Simulation summary

1. AgSc3Mg4 [P4/mmm]: PBEsol electronic density of states near the Fermi level (within about 0.2 eV) 0.931 states/eV per atom, Hill-averaged shear modulus GH 27.44 GPa, aggregate Young's modulus Y (VRH) 70.50 GPa, C11 73.46 GPa, C12 44.55 GPa, C13 48.80 GPa
2. OsTe2, (010) film, about 13 Å thick, with Se for the outermost Te: PBEsol electron affinity (EA) 4.66 eV